Computed values

CaSn₂Bi₂(001) surface (Cmcm) (film thickness 6.9 Å) was studied in DFT-PBEsol, where its computed band gap equals 0.00 eV.
Within DFT-r2SCAN, Al substituting for C (site 1 of 3) in Ge₂Si₃C₃ (Pm) (on 1 of 12 sublattice sites) is found to have an a-axis length of 4.877 Å, a unit cell dimension b of 3.266 Å, a c lattice constant of 6.898 Å, a ⟨dNN⟩ at the dopant site of 1.943 Å and an atomic volume change ΔΩ/Ω0 of 5.449 %.
Within HSE06+D3(BJ), 4H(a)-tantalum diselenide is found to have a mean density of states in a window of roughly ±0.4 eV centred on EF of 0.549 states/eV per atom.
Within DFT-r2SCAN, a thin film exposing the (100) face of Pd₂AuIn₂ (thickness t ≈ 11 Å (ordered-cell indices)) is found to have a mean density of states in a window of roughly ±0.2 eV centred on EF of 0.343 states/eV per atom.